{"formula": "Zn4SSe3", "sg": "Cm", "case": "-1.5% biaxial strain in the (001) plane", "xc": "PET-OMAD-S (machine-learned potential)", "average volume per atom [Å3/atom]": 21.2}
{"formula": "germanium ditelluride (GeTe₂)", "sg": "No. 164", "case": "same cell size and shape as SiTe₂", "xc": "r2SCAN+rVV10", "density of states within about 0.2 eV of the Fermi energy [states/eV per atom]": 0.595, "average Fermi velocity [10⁵ m/s]": 6.086}
{"formula": "Ga₄GeAs₂Se", "sg": "No. 121", "xc": "HSE06", "computed direct gap Eg,dir [eV]": 1.187, "harmonic mean of the directional hole effective masses [m0]": 0.138}
{"formula": "CaSn₂S₃", "sg": "No. 139", "xc": "PBEsol", "ΔHf [eV/atom]": -1.03}
{"formula": "Ti3MoGa2", "sg": "P2/m", "xc": "r2SCAN", "average volume per atom [Å3/atom]": 15.6}
{"formula": "Ta₂CrCo₃", "sg": "No. 166", "xc": "PBEsol+SOC", "computed electronic band gap [eV]": 0.00}
{"formula": "Au₂Si", "sg": "No. 225", "xc": "sX-LDA", "computed electronic band gap [eV]": 0.00}
{"formula": "MgHfSiO₅", "sg": "No. 9", "xc": "r2SCAN", "remark": "without LO-TO splitting", "highest phonon wavenumber at q = 0 (without LO–TO splitting) [1/cm]": 997}
{"formula": "MgCdZn₅S₇", "sg": "No. 160", "xc": "HSE06", "computed direct gap Eg,dir [eV]": 2.904}
{"formula": "Pd₂AgAu", "sg": "No. 10", "xc": "EAM (force field)", "average volume per atom [Å3/atom]": 15.7}
{"formula": "InScO2", "sg": "C2/m", "xc": "r2SCAN", "density of states within about 0.4 eV of the Fermi energy [states/eV per atom]": 0.297, "maximum zone-centre vibrational frequency of the computational cell [1/cm]": 603.5}
{"formula": "RbNaIn₂Br₄", "sg": "No. 10", "xc": "PBEsol", "remark": "without LO-TO splitting", "highest phonon wavenumber at q = 0 (without LO–TO splitting) [1/cm]": 118}
{"formula": "KAg₃ZrSe₄", "sg": "No. 215", "case": "under uniaxial strain of +1.6% in the [110] direction", "xc": "r2SCAN", "lowest q = 0 optical phonon frequency ν_opt (minus sign if imaginary) [1/cm]": 36.05}
{"formula": "Ta₂W₄Nb", "sg": "No. 166", "xc": "PET-MAD-S 1.6 (machine-learned potential)", "remark": "without LO-TO splitting", "highest phonon wavenumber at q = 0 (without LO–TO splitting) [1/cm]": 196}
{"formula": "ZrTi", "sg": "No. 123", "xc": "PBEsol+SOC", "density of states within about 0.4 eV of the Fermi energy [states/eV per atom]": 1.578}
{"formula": "TiCr₂", "sg": "No. 227", "case": "+3% isotropic strain within the (001) plane", "xc": "r2SCAN", "density of states within about 0.2 eV of the Fermi energy [states/eV per atom]": 0.517, "strain energy per atom [meV per atom]": 19.52, "average in-plane normal stress (+ tensile, − compressive) [GPa]": 7.410}
{"formula": "Zr6HfAl", "sg": "P-6m2", "xc": "TM", "density of states within about 0.2 eV of the Fermi energy [states/eV per atom]": 0.792}
{"formula": "MgPb2Sn2Se5", "sg": "R3m", "xc": "r2SCAN", "volumetric mass density [g cm⁻³]": 6.616, "nearest-neighbor distance averaged over all atoms [Å]": 2.963, "cell parameter a [Å]": 4.223, "lattice parameter c [Å]": 52.22, "average nearest-neighbor distance at the 6-coordinate Pb site [Å]": 3.070}
{"formula": "Ti₂GaN", "sg": "No. 160", "xc": "PBEsol", "single-crystal elastic constant C13 [GPa]": 99.73, "single-crystal elastic constant C33 [GPa]": 310.7, "single-crystal elastic constant C44 [GPa]": 119.9, "unscreened plasma energy averaged over polarisation directions [eV]": 3.612, "free-carrier plasma energy in the ab plane [eV]": 3.988, "c-axis unscreened plasma energy [eV]": 2.710}
{"formula": "CsMgAgTe₂", "sg": "No. 119", "xc": "PBEsol", "electron band mass [m0]": 0.17}
{"formula": "RbCrS₂", "sg": "No. 160", "case": "-1% isotropic strain within the (101̄0) plane", "xc": "PBEsol0", "net magnetic moment μ [μB per atom]": 0.75}
{"formula": "MgInAlO₄", "sg": "No. 74", "xc": "r2SCAN+D3(BJ)", "electron band mass [m0]": 0.33}
{"formula": "zinc metasilicate (ZnSiO₃)", "sg": "No. 72", "xc": "RS-DDH", "computed direct gap Eg,dir [eV]": 7.599}
{"formula": "LiO₈", "sg": "No. 22", "xc": "HSE06", "density of states within about 0.2 eV of the Fermi energy [states/eV per atom]": 0.183}
{"formula": "hexagonal close-packed lutecium", "case": "+3% isotropic strain within the (112̄0) plane", "xc": "PET-OMat-S (machine-learned potential)", "remark": "without LO-TO splitting", "highest phonon wavenumber at q = 0 (without LO–TO splitting) [1/cm]": 102}
{"formula": "Ba₄MgCd", "sg": "No. 123", "xc": "SCAN+rVV10", "density of states within about 0.2 eV of the Fermi energy [states/eV per atom]": 0.972}
{"formula": "Ag₄Br₂I₃Cl₃", "sg": "No. 8", "xc": "rVV10", "ΔHf [eV/atom]": -0.51}
{"formula": "Zr₂NbMoN₄", "sg": "No. 25", "xc": "PBEsol", "remark": "without LO-TO splitting", "highest phonon wavenumber at q = 0 (without LO–TO splitting) [1/cm]": 667}
{"formula": "Al₅P₂As₂Sb", "sg": "No. 44", "case": "at a pressure of 4 GPa", "xc": "r2SCAN", "cell parameter a [Å]": 3.966, "unit-cell edge length b [Å]": 3.968, "lattice parameter c [Å]": 27.96, "volumetric mass density [g cm⁻³]": 3.535, "nearest-neighbor distance averaged over all atoms [Å]": 2.408, "minimum distance from P to its nearest neighbors [Å]": 2.365}
{"formula": "SrCaNCl", "sg": "No. 166", "xc": "PBEsol", "remark": "without LO-TO splitting", "highest phonon wavenumber at q = 0 (without LO–TO splitting) [1/cm]": 478}
{"formula": "Ba₄GeP", "sg": "No. 123", "xc": "mBEEF", "density of states within about 0.4 eV of the Fermi energy [states/eV per atom]": 0.502}
{"formula": "Na₂CsNbO₄", "sg": "No. 121", "case": "-3% isotropic strain within the (001) plane", "xc": "HISS", "remark": "without LO-TO splitting", "highest phonon wavenumber at q = 0 (without LO–TO splitting) [1/cm]": 865}